Simulation summary

Within PET-MAD (a learned potential, unrelaxed), In_Si at the a-Ti0.33Si0.67/Si contact (plane 3, site 1, 4 Si neighbours, sample 2) is found to have an E_seg relative to the bulk of 0.188 eV.
the S-doped a-Ti0.50(Si,Ge)0.50/Si0.5Ge0.5 interface (sample 5, dopant on Si site 3 in layer 1, coordination 1 Ti + 2 Ge + 2 Si) was studied in PET-MAD (a learned potential, unrelaxed), where its E_seg relative to the bulk equals -0.909 eV.